{"compound": "Pb4PoS3", "space_group": "Amm2", "method": "HSE06", "computed E_g (direct) [eV]": 0.78, "bandgap calculated with spin–orbit coupling (SOC) [eV]": 0.00}